Computed values

DFT-r2SCAN predicts that TaRhPt (Imm2) has an absorption of a small sphere in water (400 to 700 nm) of 8.8 μm²/μm³ and an absorption of a small sphere in water (700 to 1350 nm) of 4.9 μm²/μm³.